DFT results

[HSE06] Ti₃Ca₂O₈ in C2/m, (311̄) surface, terminated by 2 O over Ti, from the bulk band edges: EA = 3.14 eV
[r2SCAN+rVV10 with HSE06 band edges] Sn₃TeSe₈ in R3̄m, interstitial Sn, in the growth that favours it most (remark: further charges may be stable): formation energy with the Fermi level at midgap = 0.89 eV
[r²SCAN] YNiGa2 in Cmcm, dilute Sn solute (remark: it replaces Ga; with a chemical potential of -0.81 eV for the replaced atom): solution energy E_sol (elemental solute reference) = -0.53 eV
[HSE06] Ga₄ZnAs₄S in R3m, As-on-S antisite defect: (0/1-) CTL above the VBM = 0.04 eV, (0/1-) CTL below the CBM = 1.39 eV
[HSE06] rutile GeO₂ in P4₂/mnm, substitutional F on the O site complexed with an O-site vacancy: metastable (3+/2+) CTL above the VBM = 2.46 eV, metastable (3+/2+) CTL below the CBM = 1.28 eV, metastable (2+/1+) CTL above the VBM = 1.83 eV, metastable (2+/1+) CTL below the CBM = 1.91 eV
[DD-RSH-CAM] HfZrO4 in P21, Al on Zr's site: (1+/1-) CTL above the VBM = 2.06 eV, (1+/1-) CTL below the CBM = 4.68 eV
[r2SCAN with HSE06 band edges] MoDyO₄Cl in C2/m, Dy-site vacancy, in the growth that favours it most: formation energy in the +1 charge state with the Fermi level at the valence band maximum = 5.51 eV, formation energy in the 0 charge state with the Fermi level at the valence band maximum = 6.63 eV, formation energy in the -1 charge state with the Fermi level at the valence band maximum = 6.70 eV, formation energy in the -2 charge state with the Fermi level at the valence band maximum = 8.58 eV, formation energy in the -3 charge state with the Fermi level at the valence band maximum = 10.85 eV
[HSE06] Zn₂Cd₂Te₃Se in C2, (111̄) surface, terminated by Te over CdZn, from the bulk band edges: EA = 3.96 eV
[DD-RSH-CAM] K2TiO3 in Cmcm, Nb on Ti's site (remark: further charges may be stable): (1+/0) CTL above the VBM = 5.20 eV, (1+/0) CTL below the CBM = 2.25 eV
[HSE06] Y₄N₂Te₂Se in C2/m, (201̄) surface, terminated by half a layer of Se over YTe, from the bulk band edges: ionization energy = 4.97 eV
[r²SCAN] Pd₂GdGe₂ in I4/mmm, (101) surface, terminated by half a layer of Gd over Pd: shift of the outer Gd atoms toward the vacuum, relative to the slab midplane = -0.44 Å
[r²SCAN] Co2Ga3 in P-3m1, (10-10) surface, ending in half a plane of Ga over CoGa: directionally averaged tensile surface stress = 0.8 N/m